## amorphous Ta2O5 with 4.7 OH per nm², bis(ethylcyclopentadienyl)ruthenium adsorbed on a full inhibitor layer of butanethiol (bound by BuSH + OH* → C4H9S* + H2O; 3.1 per nm²), 1.27 nm² cell
HSE06-D3(BJ)//r2SCAN+rVV10 results
remark: not checked against measurements; one patch of a glass that a learned potential made; the slab has a lower form
molecular adsorption energy, E(surface + molecule) − E(surface) − E(molecule): -0.87 eV

## a-SiO2 slab with 4.1 surface OH per nm², tricarbonyl(2,3-dimethylbutadiene)ruthenium adsorbed on a full inhibitor layer of trimethoxy(propyl)silane (bound by Si(nPr)(OMe)3 + H* → SiC5H13O2* + CH4O; 2.8 per nm²), less one molecule per cell,, 1.45 nm² supercell
rev-vdW-DF2//r2SCAN+rVV10 results
remark: not checked against measurements; one patch of a glass that a learned potential made; the slab has a lower form
molecular adsorption energy, E(surface + molecule) − E(surface) − E(molecule): -0.86 eV

## pristine W(110), HfCl4 adsorbed on a full inhibitor layer of N,N-dimethylaniline (bound by PhNMe2 → C8H10N* + ½ H2; 2.0 per nm²), 1.48 nm² supercell
optB88-vdW//r2SCAN+rVV10 results
remark: not checked against measurements
molecular adsorption energy, E(surface + molecule) − E(surface) − E(molecule): -0.98 eV

## pristine Mo(110), bis(tert-butylimido)bis(dimethylamido)molybdenum adsorbed on a full inhibitor layer of trimethoxy(propyl)silane (bound by Si(nPr)(OMe)3 → SiC5H13O2* + CH2O* + ½ H2; 2.0 per nm²), less one molecule per cell,, 1.54 nm² supercell
rev-vdW-DF2//r2SCAN+rVV10 results
remark: not checked against measurements; it binds more strongly between the inhibitors
molecular adsorption energy, E(surface + molecule) − E(surface) − E(molecule): -1.05 eV

## pristine Ru(0001), RuO4 adsorbed on a full inhibitor layer of trichloro(propyl)silane (bound by Si(nPr)Cl3 → SiC3H7Cl* + 2 Cl*; 1.3 per nm²), 1.57 nm² supercell
rev-vdW-DF2//r2SCAN+rVV10 results
remark: not checked against measurements
molecular adsorption energy, E(surface + molecule) − E(surface) − E(molecule): -4.09 eV

## AlN(0001), with NH2 on three in four of the top Al atoms and NH3 on the rest, (dimethylamino)trimethylsilane adsorbed, 1.00 nm² cell
HSE06-D3(BJ)//r2SCAN+rVV10 results
remark: not checked against measurements; the polar slab has an unscreened field
molecular adsorption energy, E(surface + molecule) − E(surface) − E(molecule): -0.64 eV

## Si(100)-2×1:H, with a single H on every dimer atom, trichloro(cyclopentadienyl)hafnium adsorbed, 1.18 nm² supercell
ωB97M-V//r2SCAN+rVV10 results
remark: not checked against measurements
molecular adsorption energy, E(surface + molecule) − E(surface) − E(molecule): -0.61 eV

## pristine Co(0001), WCl5 adsorbed, 0.84 nm² supercell
RPBE//r2SCAN+rVV10 results
remark: not checked against measurements; its electronic state is in doubt
molecular adsorption energy, E(surface + molecule) − E(surface) − E(molecule): -1.55 eV